With r2SCAN, we obtain for Lu12Zr11PO41N [P1] a V/N of 14.1 Å³/atom.
Calculations on the (001) surface of BaCoAl4 [Pmma] (no spin) with r2SCAN yield a work function of 1.76 eV.
With r2SCAN, we obtain for the (110) surface plane of cubic Sc-Cu-Au compound Sc<sub>4</sub>CuAu<sub>3</sub> [Im-3m] a surface formation energy of 1.28 J/m2.
Calculations on the (0001) surface of Pd4Sb [R-3m] with r2SCAN yield a work function of 4.81 eV.
With r2SCAN, we obtain for the (0001) surface plane of hexagonal Sr-Au-Al compound SrAuAl [P-6m2] a surface formation energy of 0.82 J/m2.
Calculations on the (100) surface of LiTa3O3 [Pm-3m] with r2SCAN yield a surface formation energy of 1.28 J/m2.
With r2SCAN, we obtain for the (114) surface plane of tetragonal zirconium silicide (ZrSi) [I4<sub>1</sub>/amd] a surface formation energy of 1.81 J/m2.
Calculations on cubic Ru-Al compound Ru<sub>9</sub>Al<sub>7</sub> [Pm-3m] with PBEsol yield a V/N of 13.2 Å³/atom.